{"compound": "wurtzite aluminium nitride", "system": "B_{Al}-Li_{Al} associate, charge 0, spin 1, about C1 symmetry, nucleus: Al with 4 N at 1.87 to 1.91 Å, 3.03 Å from the atom with the most spin", "method": "r2SCAN on HSE06 geometries", "²⁷Al quadrupolar coupling constant [MHz]": 4.72, "N↑ − N↓ in the atom's Voronoi cell [electrons]": -0.003}